Simulation summary

C-substituted perovskite BaZrO₃ (1 C on Zr sites per 8 formula units), stress-free, space group Cm, pseudocubic axes a ≤ b ≤ c, single domain at 0 K and fixed strain | LDA (remark: the same calculation in r2SCAN+rVV10 missed its lab check; the cell is polar, so this may be a frozen ferroelectric's response) | mean zero-frequency dielectric permittivity ε(0): 36.9 | zero-frequency relative permittivity along a: 35.1 | ε_b(0): 37.7 | c-axis static dielectric constant: 37.7
amorphous-phase Si₂N₂O, reaction Si-O + H2S → Si-SH + H-O of one molecule with one Si-O bond, one 1.63 Å bond in a 122° Si–O–Si bridge, selected for low TS energy, attack at the Si center bearing 3 O and 1 N, leaving O shared by 2 Si, evaluated with the still intact molecule next to the bond | r2SCAN+rVV10 (remark: a learned potential made the glass) | attacked-Si Bader charge: 3.19 e | QTAIM charge of the leaving O atom: -1.63 e | partial charge (Bader) on the molecule's S: -0.01 e | Bader charge of the transferred hydrogen: 0.02 e
4H-SiC (P6₃mc), Au at an interstitial site (Auᵢ), 4H polytype, charge +2, spin 1/2, about Cs symmetry, nucleus: C with 4 Si at 1.88 to 1.89 Å, 2.86 Å from the atom with the most spin | HSE06 | smallest-magnitude principal component of the carbon-13 HFC tensor: 9.15 MHz | intermediate-magnitude principal value of the ¹³C hyperfine tensor: 9.35 MHz | largest-magnitude principal value of the ¹³C hyperfine tensor: 21.1 MHz | part of the ¹³C hyperfine constant a_iso due to core-electron spin polarization: -4.07 MHz
a single Hf adatom at an A step (with a square microfacet) of Rh(111) | transition-state theory on PBEsol (remark: the same calculation in r2SCAN+rVV10 missed its lab check on barriers) | terrace diffusion hop rate per path at 25 °C: 7.4e+06 s⁻¹ | terrace diffusion hop rate per path at 100 °C: 9e+07 s⁻¹ | terrace diffusion hop rate per path at 250 °C: 1.5e+09 s⁻¹ | terrace diffusion hop rate per path at 400 °C: 7.5e+09 s⁻¹
Al(CH₃)₃ on EtCp-covered Al/Ni-terminated NiAl(110) (3.0 EtCp per nm²), 1.64 nm² of surface per periodic cell | rev-vdW-DF2 (remark: this method missed its lab check on clean surfaces; it may split as it lands; the clean surface's cell may differ in width; it binds differently on the clean surface) | ΔE_ads relative to the clean surface (positive = weaker adsorption): 0.10 eV
HfO2 (Pca21), La on Hf's site next to Si on Hf's site, charge 0, spin 1/2, about C1 symmetry, nucleus: O with 1 O at 2.09 Å and 3 Hf at 2.14 to 2.23 Å, with the most spin | HSE06 (remark: a lower, rearranged state exists; the electron may be partly the host's own) | atomic p spin population ρ_p (PAW sphere): 0.536 electrons
cubic Ni (Fm-3m), freestanding 1.21 nm (100) film, 7-layer slab at 300 K, current in the [001] direction | PBEsol (remark: not checked against measurements) | ballistic conductance per unit width for a Fermi level shift of -0.2 eV: 25.7 G₀/nm | ballistic conductance per unit width for a Fermi level shift of -0.1 eV: 26.0 G₀/nm | ballistic conductance per unit width for a Fermi level shift of +0.1 eV: 24.4 G₀/nm | ballistic conductance per unit width for a Fermi level shift of +0.2 eV: 21.9 G₀/nm
As1 Ga1, Te incorporated on the As sublattice complexed with a Ga vacancy (TeAs–VGa), spin-polarized, total moment 1 μB at charge state -1 and 0 μB at charge state -2 | r²SCAN (remark: depends on the cell's size; this method missed its lab check) | (2−/−) thermodynamic transition level above the valence band edge: 0.37 eV | (2−/−) thermodynamic transition level below the conduction band edge: 0.59 eV
one adsorbed gallium atom on a dimerized Si(100)-(2×1) surface whose dimer atoms each carry a single chlorine atom | rev-vdW-DF2 (remark: the same calculation in r2SCAN+rVV10 missed its lab check on metal adatoms) | adatom adsorption energy E_ads (gas-phase atom as zero, negative if bound): -1.722 eV
β-Ga2O3 (C2/m), K on Ga's site, on the Ga site with 6 O neighbours at a mean 2.00 Å, net spin 0 μB at charge 0 and 1 μB at charge -1 | HISS (remark: a lower electronic state was found; one charge is never the lowest (negative U); one vibration describes it poorly; the host also self-traps holes; such barriers missed their lab check, and real ones can be far lower) | classical hole capture barrier at charge -1 from the configuration coordinate diagram: 0.54 eV
ZrB2 (P6/mmm), Ge on Zr's site, rich limits set by the pure elements or spontaneous vacancies, ignoring other compounds | r²SCAN (remark: not checked against measurements; may not be converged with the cell's size) | solution energy of Ge under Zr-rich conditions, relative to bulk Ge: 6.62 eV | solution energy of Ge under B-rich conditions, relative to bulk Ge: 3.42 eV
a-SiO₂ terminated by OH at an areal density of 4.1 nm⁻², band of the symmetric Si-O stretch of OH bonded to Si (one mode per cell) at the reacting site after the step O-H* + SiMe3Cl → O-SiMe3* + HCl, cell covering 1.5 square nanometres | rev-vdW-DF2 (remark: one small patch, and a learned potential made the glass; the product may have lower forms) | mean length of the bonds involved in the stretch: 1.636 Å